Computed values

| formula | space group | case | theory | energy of substitution [eV] |
|---|---|---|---|---|
| O4 Sc2 Sr1 | No. 63 | Bi substituting for Sc, 1 out of 12 | PET-OMat-S+D3(BJ) (machine-learned potential) | 6.41 |